First-principles data

According to HSE06, an Si2=N• dangling bond near the Si3N4/polar GaN interfaces (interface 2 between GaN (N face, (000-1)) and amorphous Si3N4, 4.6 Å into the Si3N4) (remark: one site in one model; shallow levels aren't counted; the defect moves or rebonds away from this site) has a stable charge with the Fermi level at the VBM of GaN of 1 e and a stable charge with the Fermi level at the CBM of GaN of -1 e.

At the HSE06 level, O_i at the SiO2/GaN interface for both polarities of GaN (0.2 Å into the GaN from interface 1, the Ga face, (0001), of GaN against SiO2, bonded to 4 Ga at charge +2, bonded to 3 Ga at charge -2) (remark: one site in one model; shallow levels aren't counted; includes a wider rearrangement of the stack; the defect moves or rebonds away from this site; its depth differs with its charge) shows a stable charge with the Fermi level at the VBM of GaN of 2 e and a stable charge with the Fermi level at the CBM of GaN of -2 e.

At the HSE06 level, interstitial O near the interface of Al2O3 on GaN(0001) (3.2 Å into the GaN from interface 1, the Ga face, (0001), of GaN against Al2O3, bonded to 4 Ga at charge +2, bonded to 2 Ga + 1 N at charge 0) (remark: one site in one model; shallow levels aren't counted; includes a wider rearrangement of the stack; the defect moves or rebonds away from this site) shows a stable charge with the Fermi level at the VBM of GaN of 2 e and a stable charge with the Fermi level at the CBM of GaN of 0.00 e.

According to HSE06, Ga vacancy (V_Ga) near the heterojunction of pseudomorphic Al0.25Ga0.75N with GaN(0001) (6.1 Å into the Al0.25Ga0.75N from interface 2, the N-face (000-1) of GaN against Al0.25Ga0.75N, site bonded to 4 N) (remark: one site in one model; shallow levels aren't counted; the defect moves or rebonds away from this site; includes a wider rearrangement of the stack) has a stable charge with the Fermi level at the VBM of GaN of 3 e and a stable charge with the Fermi level at the CBM of GaN of -3 e.

At the HSE06 level, Al2SiO5/GaN(0001) interface with a nearby oxygen vacancy (Al2SiO5/GaN interface #1 (Ga-polar, (0001)), 2.6 Å on the amorphous Al2SiO5 side, bonded to 2 Si) (remark: one site in one model; shallow levels aren't counted; a nearby site is lower; a lower state of another sort isn't counted; includes a wider rearrangement of the stack; a lower structure may be missing) shows a stable charge with the Fermi level at the VBM of GaN of 2 e and a stable charge with the Fermi level at the CBM of GaN of 0.00 e.

At the r2SCAN level, a missing aluminum atom near the interface of Al0.5Ga0.5N coherently grown on GaN(0001) (d = 4.1 Å from interface 1 into Al0.5Ga0.5N, the Ga face (0001) of GaN against Al0.5Ga0.5N, 4-fold N coordination) (remark: one site in one model; shallow levels aren't counted; the defect moves or rebonds away from this site) shows a stable charge with the Fermi level at the VBM of GaN of 3 e and a stable charge with the Fermi level at the CBM of GaN of -3 e.

At the r2SCAN level, interstitial O near the interface of HfO2 on GaN(0001) (0.5 Å into the GaN from interface 1, the Ga face, (0001), of GaN against HfO2, bonded to 4 Ga at charge +1, bonded to 1 Ga + 1 Hf + 1 N at charge 0) (remark: one site in one model; shallow levels aren't counted; includes a wider rearrangement of the stack; the defect moves or rebonds away from this site; its depth differs with its charge) shows a stable charge with the Fermi level at the VBM of GaN of 1 e and a stable charge with the Fermi level at the CBM of GaN of 0.00 e.